DFT results

Cr₃Ge (Pm3̄n, no. 223), at the lattice parameters of Cr₃Si / DFT-LDA / net spin moment: 0.00 μB/atom